Simulation summary

formula & space group & system & method & remark & result \\
\hline
polar orthorhombic (Pca21) HfO2 with La on 3.12% of the cation sites, Y on 3.12% of the cation sites and compensating vacancies on 1.56% of the O sites & - & stress-free, one quasi-random Hf30LaYO63 cell, lowest unconstrained path found for polarization reversal in 32 formula units & DFT-PBEsol & not checked against measurements & ferroelectric switching energy barrier 47.9 meV per formula unit \\
bare wurtzite ZnO(10-10) & - & ordered monolayer of the phosphonic acid C6H2F5O3P (R-PO(OH)2 → RPO3H* + H*, R = pentafluorophenyl, H* on a surface anion) & r2SCAN+rVV10 on rev-vdW-DF2 geometries & not checked against measurements; a small difference, which magnifies errors; at one density or more, protons moved, so the layer isn't quite the equation's product & reaction energy per additional molecule as coverage goes from 2.39 to 2.98 nm⁻² (negative if favourable) -3.8 eV; reaction energy per additional molecule as coverage goes from 2.98 to 3.98 nm⁻² (negative if favourable) -2.8 eV \\
amorphous Ga2O3 & - & O atom (neighbours Ga at 1.88 Å (which has 4 O), Ga at 1.91 Å (4 O), Ga at 2.20 Å (5 O), Ga at 2.20 Å (6 O); 3.96 Å from the defect) at an O vacancy holding one H (charge +1; as H on metal; the missing O was bonded to 3 Ga; nearest metals Ga at 1.8 Å, Ga at 2.1 Å, Ga at 2.4 Å, Ga at 3.2 Å and Ga at 3.5 Å) & DFT-r2SCAN & such values missed their lab check; a learned potential made the glass & ¹⁷O quadrupole coupling C_Q (eQV_zz/h) -4.80 MHz; EFG asymmetry parameter η 0.34 \\
clean C54-TiSi2(001) slab & - & surface Ti atom (bonded to 8 Si, and to Cl of the adsorbate; 0.1 Å above the adsorbate-free surface's top heavy atom) beside reacted SiH3Cl (split into SiH3 (on Si and Ti) and Cl (on Ti)), adsorbed at an areal density of 0.64/nm² & PBEsol ΔSCF on r2SCAN+rVV10 geometries & its lab check passed, but had no case like this; the thin slab distorts; the surface is metastable, as it has a lower form; its calibration, in a metal, may not carry over; other products may be lower & E_B(Ti 2p3/2) (E_F = 0, calibrated to one experimental line) 454.14 eV \\
the aqueous cleavage of the Si-C bond of Si(OH)2F-CH3 (a cluster model of a low-k organosilicate) by NH2O⁻ & - & 3 further explicit waters, etchant at 1 mol/L, associative path & DLPNO-CCSD(T)/CBS//B3LYP-D4 plus ωB97M-V/SMD solvation & this method missed its lab check; B3LYP-D4 and ωB97M-V disagree, so the saddle may be misplaced & overall free-energy barrier ΔG‡ (25 °C, largest climb from the reactants or any earlier minimum) 154.9 kJ mol⁻¹; log10 k (Eyring, per bond, k in s⁻¹, 25 °C, 1 M etchant) -14.3 \\
t-HfO2:Ho (P42/nmc) with 6.25% Ho on the cation sublattice and 1.56% charge-compensating V_O on the O sublattice & - & fully relaxed, single Hf30Ho2O63 SQS & r2SCAN+rVV10 & - & density ρ 10.494 g/cm^3; effective polar phonon frequency ω_eff 169 cm-1 \\
gas-phase ion-pair formation e⁻ + Y(NH2)(NMe2)2 → Y(NMe2)2⁺ + NH2⁻ + e⁻ & - & - & PBE0-D3(BJ)//ωB97X-D3(BJ) & not checked against measurements & 0 K thermochemical limit for the reaction 8.62 eV \\
solid Ho(O2CtBu)3 & - & chain structure, space group P63/m, an ordered model of a disordered crystal & rev-vdW-DF2 & the volume may be wrong, to judge by measurements & density ρ 1.743 g/cm^3; lattice constant a 10.295 Å; lattice constant c 9.723 Å; lowest optical phonon frequency at Γ 1 cm-1 \\
amorphous indium-zinc oxide (1:2 In:Zn) & - & Zn atom (bonded to 4 O; 3.36 Å from the defect) at interstitial H (charge -1; as H on metal; nearest metals In at 1.9 Å, Zn at 2.0 Å, In at 2.2 Å, In at 3.2 Å and In at 3.2 Å) & LAK on r2SCAN geometries & such values missed their lab check; a learned potential made the glass; usually not the lowest form at this charge & C_Q (e²qQ/h) of ⁶⁷Zn -25.6 MHz \\
pristine Au(111) & - & ordered monolayer of the amine C10H6F17N (R-NH2 → RNH2*, R = 1H,1H,2H,2H-perfluorodecyl), areal density 2.29 nm⁻², 1-molecule supercell & rev-vdW-DF2 & this kind of calculation missed its lab check; such tilts were far too large; without the herringbone reconstruction & inclination of the molecular tails to the surface normal 55 degrees \\
germanium & - & phosphorus–vacancy pair (P(Ge)–V(Ge)), at the measured lattice, charge -3, C3v symmetry, atom: the defect's P, with 3 Ge as neighbours & DFT-r2SCAN & - & largest eigenvalue of the on-site force-constant matrix (all other atoms held fixed) 9.88 eV/Å²; self-force constant along the middle principal axis with the rest of the lattice frozen 9.87 eV/Å²; self-force constant along the softest principal axis with the rest of the lattice frozen 5.55 eV/Å² \\
atomic Bi on a single PtSe2 sheet (1T polytype, isolated adatom) & - & - & transition-state theory on rev-vdW-DF2 with r2SCAN+rVV10's prefactor & the same calculation in r2SCAN+rVV10 missed its lab check on barriers; assumes that the spin changes freely along the path; only a scale, as the barrier is under 3 kT & k_hop per path along the easiest direction (T = 250 °C) 2e+11 s⁻¹; k_hop per path along the easiest direction (T = 400 °C) 3.6e+11 s⁻¹ \\
Ga dangling bond with three N back-bonds where Ge replaces the Ga, near the Si3N4/Al0.25Ga0.75N interface on the polar faces & - & in the Al0.25Ga0.75N layer, 0.6 Å from its metal-polar (0001) boundary with Si3N4 (interface 1) & TASK & one site in one model; shallow levels aren't counted & stable charge state q at E_F = E_V (Al0.25Ga0.75N) 2 e; stable charge state for the Fermi level at the Al0.25Ga0.75N conduction band minimum 0.00 e \\
zinc-blende GaAs & F-43m & Ir on Ga's site, charge +1, spin 1/2, about C3v symmetry, nucleus: Ir with 4 As at 2.38 to 2.40 Å, part of the defect and with the most spin & DD-PBE0 on HSE06 geometries & transition-metal guests' couplings missed their lab check; sensitive to the k-mesh; the orbital term is left out, and may be large; the isotropic part lacks core polarization & anisotropic ¹⁹³Ir hyperfine constant b (A∥ = a + 2b) 20.9 MHz \\
α-cristobalite SiO2 (101) with silanol number α_OH = 4.9 nm⁻² (single silanols) & - & B atom (in BBr2; bonded to 2 Br, and to O of the surface) of the adsorbed product of the step O-H* + BBr3 → O-BBr2* + HBr, adsorbed at an areal density of 0.61/nm² & r2SCAN+rVV10 & the product may have lower forms & smallest bonded B–Br distance 1.91 Å; largest bonded B–Br distance 1.93 Å; B–O bond length to the surface 1.33 Å; perpendicular height above the outermost heavy atom of the adsorbate-free substrate 0.9 Å \\
Zn at the Rh(111)/TaN(0001) coincidence interface with N-terminated WC-type TaN & - & interfacial solute density of one atom per 1.00 nm², 16:13 surface cells in coincidence at 13.9°, TaN side strained by 1.5% and 1.5% & DFT-r2SCAN & this method missed its lab check; an idealized interface, with no sites tried inside the TaN; the host has moments that may be an artifact; the fracture surfaces are metastable & Rice-Wang strengthening energy per solute atom (positive = strengthening, negative = embrittling), solute remaining on the TaN surface 0.88 eV; solute-induced change in the work of separation per unit area, with the solute left on the TaN fracture surface 0.14 J m⁻² \\
c-SrTiO3:Sb (Pm-3m) with Sb_Ti on 12.5% of Ti sites, 2.1×10²¹ cm⁻³ & - & without spin-orbit coupling, periodic arrangement of neutral dopant atoms, undoped bulk r2SCAN cell dimensions & HSE06 on r2SCAN geometries & this method missed its lab check; forms that distort the whole host were lower & calculated change in the gap between the host-like VBM and CBM on doping 0.319 eV \\
a-Si:H with C_H = 10 at.% (simulation cell: H12Si108) & - & reaction Si-Si + HCl → Si-Cl + H-Si of one molecule with one Si-Si bond, one typical bond, r = 2.37 Å, CN = 4 for the attacked Si and 4 for the leaving Si, all neighbors Si, leaving-atom angles to the bond 90°/96°/116° & r2SCAN+rVV10 & this method missed its lab check on reaction energies; a learned potential made the glass; some cells of the glass have a lower form; the molecule splits at another bond first & ΔE_rxn (vs. free molecule + empty glass, negative = favourable) 1.08 eV \\
orthorhombic rhodium monosilicide & Pnma & vacancy-assisted yttrium migration, Rh sublattice, paired with V_Rh, lattice parameters b < a < c & optB86b-vdW on r2SCAN geometries & the same calculation in r2SCAN missed its lab check; may not be converged with the cell's size; an upper bound & Q at fixed vacancy concentration 0.95 eV \\
monoclinic indium gallium zinc oxide & P2/m & lithium-magnesium pair (Li(Zn)–Mg(Zn)), Ga and Zn ordered in rows, charge 0, spin 1/2, about C1 symmetry, nucleus: Ga with 5 O at 1.87 to 2.11 Å, 1.91 Å from the atom with the most spin & r2SCAN on HSE06 geometries & the isotropic part lacks core polarization; in a test radical the isotropic part was over 25% off the all-electron value & Fermi contact term for ⁶⁹Ga -79.0 MHz; dipolar hyperfine coupling T(⁶⁹Ga) (A∥ = A_iso + 2T) -1.34 MHz \\
elementary step Si2H6* + Br* → SiH3SiH2* + HBr* on HfSi(210) with Si termination (b < c < a setting) & - & - & harmonic transition-state theory on r2SCAN+rVV10//rev-vdW-DF2 & the same calculation in rev-vdW-DF2 missed its lab check on barriers; an adsorbate has partly split & log10 of the forward reaction rate per site in s⁻¹ at unit coverages and 200 °C -5.2; log10 of the forward reaction rate per site in s⁻¹ at unit coverages and 300 °C -2.0; log10 of the forward reaction rate per site in s⁻¹ at unit coverages and 400 °C 0.3; log10 of the site-normalized backward rate constant in s⁻¹ at unit coverages, 300 °C 8.4 \\
bond-breaking step HCOOH* → CHOH* + oxygen adatom on ruthenium (0001) with a preadsorbed PF3 density of 2.9 nm⁻² & - & in-plane cell area 1.02 nm² & RPBE//rev-vdW-DF2 & - & energy barrier for the surface reaction from the adsorbed initial state 1.10 eV; difference in gas-referenced transition-state energy between the covered and clean surfaces (covered − clean) 0.18 eV \\
cubic rhodium aluminide & Pm-3m & palladium on the rhodium site (Pd(Rh)), chemical-potential range limited by precipitation of the pure elements or by vacancies forming spontaneously, without other compounds as competing phases & optB86b-vdW on r2SCAN geometries & not checked against measurements & dissolution energy of Pd from bulk Pd (Rh-rich) 0.61 eV; dissolution energy of Pd from bulk Pd (Al-rich) -1.12 eV \\
Co-on-Ni substitutional defect at a CsCl-type NiAl Σ5 (210)[001] symmetric tilt CSL boundary & - & boundary loaded with 1.36 solute atoms per nm² & PBEsol + Landauer transport & the same calculation in r2SCAN missed its lab check on pure metals' clean boundaries; the solute hardly binds there; the solute's site lies off the boundary plane; what a magnetic solute adds depends strongly on the functional; the functionals differ on the solute's moment; may not be converged; its magnetic state is unsure & ΔRA relative to the clean boundary 0.068 fΩ m²; resistance–area product (RA) 0.851 fΩ m²; electron reflection coefficient R (mean) 46.6 %; G/A (Landauer) 0.5468 ×10¹⁵ S/m² \\
amorphous SiBCN with 8% H (modelled as Si28B24N54C8H10) & - & reaction Si-N + CH3OH → Si-OCH3 + H-N of one molecule with one Si-N bond, at one 1.77 Å bond picked for a low transition state, with the attacked Si bonded to 3 N and 1 C, and the leaving N to 1 H, 1 B and 1 Si at angles of 108° and 146° to the bond, in the product & r2SCAN+rVV10 & the glass is a bond-switching model; other bonds change too & Bader charge on Si at the site of attack 3.03 e; QTAIM charge of the leaving N atom -1.66 e; q_Bader(O of the molecule) -1.41 e; Bader effective charge of the H atom that undergoes transfer 0.47 e \\
gaseous FeCpEt(CO)2⁺ & - & cation of: dicarbonyl(cyclopentadienyl)(ethyl)iron & ωB97M-V//ωB97X-D3(BJ) & - & ground-state 2S + 1 value 2 \\
amorphous gallium-zinc oxide (1:5 Ga:Zn) & - & O atom (neighbours Ga at 1.81 Å (which has 4 O), Zn at 1.90 Å (4 O), Zn at 1.92 Å (4 O)), melt-quench model no. 6, without defects, 1 eV smearing, energy calibration from the experimental ZnO peak position & LAK with a full core hole on r2SCAN geometries & such values missed their lab check; a learned potential made the glass & O K-edge absorption threshold (taken at a cross-section of 0.25 Mb) 532.46 eV; O K-edge XAS centroid (528–548 eV) 538.74 eV; O K-edge XANES peak energy (peak 1 of 3) 535.8 eV; O K-edge XAS peak position (peak 2 of 3) 537.4 eV; O K-edge XANES peak position (peak 3 of 3) 545.3 eV \\
Si DB (N_3 back-bonds) with added H, Si3N4 on polar GaN, near-interface & - & amorphous Si3N4 on GaN(000-1) (N face), interface no. 2, 5.1 Å from the interface into the Si3N4 & DFT-r2SCAN & one site in one model; a lower structure may be missing; not checked against measurements & H binding energy E_b (free-atom reference, positive if bound, E_F at GaN midgap) 4.02 eV; hydrogen binding energy referenced to the isolated atom in the n-type limit (Fermi energy at the CBM of GaN, positive if favorable) 4.02 eV \\
fluorine-terminated m-HfO2(001) with a bridging F density of 7.6 nm⁻² & - & F atom (bonded to B) of intact adsorbed BF3, adsorbed at an areal density of 0.95/nm² & r2SCAN ΔSCF on r2SCAN+rVV10 geometries & its lab check passed, but had no case like this; one of several forms of this termination; the surface is metastable, as it has a lower form & F 1s binding energy (referenced to the vacuum level of the adsorbate-free surface, calibrated to one measured line) 691.99 eV \\
otherwise H-covered 3C-SiC(001)-2×1 & - & reaction SiH4(g) → SiH3* + H* (dissociative adsorption) at the two atoms of one dimer (bare Si and bare Si), 1.52 nm² cell & r2SCAN+rVV10 & this method missed its lab check on barriers & barrier height referenced to the adsorbed state 0.14 eV; E_TS relative to separated reactants -0.38 eV; energy barrier of the reverse step 2.70 eV; maximum uphill energy along the reaction pathway, from any state to any later one 0.14 eV \\
elementary step CoH(PF3)4* ⟶ CoH(PF3)3* + PF3* on CoSi2(111) (Si termination) precovered with 4.0 CH3/nm² & - & in-plane cell area 1.49 nm² & RPBE//rev-vdW-DF2 & the barrier may be too high, as the path starts above the reactants' lowest state; the layer rearranges into a higher form than its reference, and a lower one may exist; the reactant is unbound in this method, so this means little & energy barrier for the surface reaction from the adsorbed initial state 2.21 eV \\
diffusion of the pair of substitutional Sb and a vacancy on Si sites along the (110) twin boundary in MnP-type NiSi & - & - & DFT-r2SCAN & not checked against measurements & E_seg relative to the same defect in bulk NiSi (negative = bound) -0.89 eV \\